Simulation summary

Y3Sc2InN6 (Cmmm), (010) surface, 7.1 Å film by r²SCAN+D3(BJ)-ATM => surface energy per unit area 1.35 J/m^2
(11$\bar{2}$0)-oriented BaCa$_2$Br$_6$ surface (P$\bar{3}$1m), 14.7 Å film by r2SCAN => surface energy per unit area 0.27 J/m^2
(100)-oriented Pb$_3$S$_2$Se surface (Immm), 8.4 Å film by LAK (remark: doubtful: it includes the strain energy of another functional's geometry) => surface energy per unit area 0.25 J/m^2
(110)-oriented CaAuGa surface (C2/m), 7.8 Å film by r2SCAN => surface energy per unit area 1.22 J/m^2
(10$\bar{1}$0)-oriented IrCo$_2$Pt surface (R$\bar{3}$m), 7.6 Å film by PBEsol => surface energy per unit area 2.59 J/m^2
(110)-oriented ZrTi$_4$ surface (I4/m), 13.9 Å film by PET-MAD-S 1.6 (machine-learned potential) => surface energy per unit area 2.07 J/m^2
(100)-oriented LaCo$_2$B$_2$ surface (I4/mmm), 7.1 Å film by r2SCAN => surface energy per unit area 2.35 J/m^2
(101)-oriented AgF$_2$ surface (I4/mcm), 11.1 Å film by PBEsol (remark: doubtful: the cells may differ in a second way, such as a distortion that only some of them made, so their differences needn't come from the stated change) => surface energy per unit area 0.32 J/m^2
TiAgAl2 (P4mm), (110) surface, 10.5 Å film by PBEsol => surface energy per unit area 1.38 J/m^2
B20 NiSi (P213), (001) surface, 8.9 Å film by BLYP (remark: doubtful: it includes the strain energy of another functional's geometry) => surface energy per unit area 0.05 J/m^2
(010)-oriented TiMo$_3$ surface (Cmmm), 6.7 Å film by EAM (force field) => surface energy per unit area 1.96 J/m^2
(11$\bar{2}$0)-oriented Ti$_4$AuAsN$_2$ surface (P$\bar{6}$m2), 7.7 Å film by r2SCAN => surface energy per unit area 1.81 J/m^2
(001)-oriented Co$_5$Pt$_2$ surface (C2/m), 11.4 Å film by EAM (force field) => surface energy per unit area 2.67 J/m^2
(10$\bar{1}$0)-oriented Ru$_5$Co surface (R32), 4.0 Å film by r2SCAN => surface energy per unit area 3.10 J/m^2
(11$\bar{2}$0)-oriented CsMnBiCl$_6$ surface (P312), 3.4 Å film by r2SCAN => surface energy per unit area 0.18 J/m^2
(11$\bar{2}$0)-oriented Ru$_2$CoCu surface (P$\bar{6}$m2), 5.2 Å film by HSE06 (remark: doubtful: it includes the strain energy of another functional's geometry) => surface energy per unit area 1.86 J/m^2
(110)-oriented rutile MoO$_2$ surface (P4$_2$/mnm), 3.5 Å film by SCAN+rVV10 (remark: doubtful: it includes the strain energy of another functional's geometry) => surface energy per unit area 1.91 J/m^2
Nb6Mn5Ru (Immm), (001) surface, 6.5 Å film by HISS (remark: doubtful: it includes the strain energy of another functional's geometry) => surface energy per unit area 1.41 J/m^2
(110)-oriented TaAu$_2$Cu surface (P4/mmm), 8.2 Å film by PBEsol => surface energy per unit area 1.82 J/m^2
(110)-oriented VMnAl$_2$ surface (F$\bar{4}$3m), 16.6 Å film by SevenNet-0 (machine-learned potential) => surface energy per unit area 1.60 J/m^2
(001)-oriented Pd$_4$Au$_3$Sn$_2$ surface (C2/m), 8.4 Å film by PET-OMAD-S (machine-learned potential) => surface energy per unit area 1.28 J/m^2
(010)-oriented TiNbMoCo surface (Imm2), 6.4 Å film by HSE06 (remark: doubtful: it includes the strain energy of another functional's geometry) => surface energy per unit area 2.56 J/m^2
(311)-oriented Ir$_2$Si surface (Fm$\bar{3}$m), 11.8 Å film by PBEsol => surface energy per unit area 2.62 J/m^2
(101)-oriented UCuSb$_2$ surface (P4/nmm), 3.9 Å film by LDA (remark: doubtful: it includes the strain energy of another functional's geometry) => surface energy per unit area 1.24 J/m^2